DFT results

crystal & symmetry & functional & result \\
\hline
monoclinic Bi9 Sb1 & Cm & r2SCAN+rVV10 & electron occupation of the 5p subshell per antimony atom 3.3; centre of gravity of the occupied Sb 5p states with respect to the Fermi energy -2.75 eV \\
tetragonal Ru3 Sc1 V2 & P4/mmm & r2SCAN & bulk modulus B0 213 GPa \\
monoclinic Ca2 Mn1 O6 Sb1 & P2₁/m & r2SCAN+U & elastic stiffness constant C44 102 GPa; elastic stiffness constant C55 60.2 GPa; elastic stiffness constant C66 80.2 GPa; elastic stiffness constant C15 22.7 GPa; elastic stiffness constant C25 5.4 GPa; elastic stiffness constant C35 27.0 GPa \\
Li3LaAs2 & P-3m1 & r2SCAN shifted to the HSE06 gap & theoretical excess of the optical onset over the energy gap 0.52 eV; threshold energy for direct absorption of 10 per micrometer 1.65 eV; α_direct at λ = 589 nm 21 per μm; η_max of an ideal 0.5 μm thick solar cell (direct transitions only) 17.3 % \\
Pd3Pb2Se2 & R-3m & r2SCAN & Bader partial charge averaged over Pd sites -0.16 e; Bader partial charge averaged over Pb sites 0.73 e; Bader partial charge averaged over Se sites -0.50 e \\
rhombohedral Y(HCO₂)₃ & R3m & r2SCAN & electron occupation of the 4d subshell per yttrium atom 1.1; normalized first moment of the occupied Y 4d projected density of states about the VBM -3.92 eV; electron occupation of the 1s subshell per hydrogen atom 0.8; normalized first moment of the occupied H 1s projected density of states about the VBM -5.62 eV; electron occupation of the 2p subshell per carbon atom 2.0; normalized first moment of the occupied C 2p projected density of states about the VBM -5.87 eV \\
triclinic Cr2 Mn1 O6 V1 & P1 & r2SCAN+U & me* 4.20 m_e \\
AsP2BrO8 & C2/m & r2SCAN with spin–orbit coupling & valence-band spin splitting Δv 0.00 meV; k-linear spin-splitting coefficient of the valence band 0.00 eV Å; magnitude of the conduction-band spin splitting 0.00 meV; CB spin-splitting coefficient α 0.00 eV Å \\
hexagonal Ca5 Pb3 Zn1 & P6₃/mcm & r2SCAN & N(EF) with SOC 0.68 per eV per atom \\
monoclinic La4 P2 Se1 Te1 & P2/m & r2SCAN+rVV10 & absorption cross section per unit volume of a small sphere in water from 400 to 700 nm 7.9 μm²/μm³; absorption cross section per unit volume of a small sphere in water from 700 to 1350 nm 20 μm²/μm³ \\
monoclinic Pt1 Te12 V5 & Cm & r2SCAN+rVV10 & volume per atom 26.3 A^3/atom \\
rhombohedral As2 Ba2 O8 Pb1 & R3̄m & r2SCAN shifted to the HSE06 gap with spin–orbit coupling & RI (long-wavelength limit) 1.92; electronic part of the relative permittivity (εel) 3.69; index of refraction at 589 nm 1.96; long-wavelength birefringence 0.033; optical birefringence at 589 nm 0.034; reciprocal dispersive power 34 \\
tetragonal Mg2 Sr1 Zn4 & I4/mmm & r2SCAN & unscreened Drude plasma energy 4.88 eV; smallest principal value of unscreened ħω_p 4.80 eV; lowest bulk plasmon energy 11.59 eV; −Re(ε)/Im(ε) at a wavelength of 633 nm 0.63; absorptance averaged over the solar spectrum in the opaque limit 28 %; visible light transmission (VLT) through a 10 nm film 14 % \\
monoclinic Mo1 O8 V2 & Cm & r2SCAN+rVV10 & energy spacing of the two uppermost valence bands 0.04 eV \\
In2Ti2O7 & C2/m & GW (G0W0@r2SCAN) & theoretical bandgap 5.22 eV \\
Cd3SiO5 & P4/nmm & r2SCAN & electron occupation of the 4d subshell per cadmium atom 10; normalized first moment of the occupied Cd 4d projected density of states about the VBM -6.45 eV; electron occupation of the 3p subshell per silicon atom 0.9; normalized first moment of the occupied Si 3p projected density of states about the VBM -4.37 eV; electron occupation of the 2p subshell per oxygen atom 5.3; normalized first moment of the occupied O 2p projected density of states about the VBM -2.61 eV \\